Calculated properties

Within HSE, Ba2AmTiO6 [P4/mmm, No. 123] is found to have a calculated Eg (direct) of 2.57 eV.

ScVNi2Sn2 [R3m, No. 160] was studied in HSE, where its calculated Eg (direct) equals 1.23 eV.

Within HSE, ZnIn2GeN4 [I-42m, No. 121] is found to have a calculated Eg (direct) of 1.54 eV.

Within HSE, ThNCl [P4/nmm, No. 129] is found to have a calculated Eg (direct) of 3.92 eV.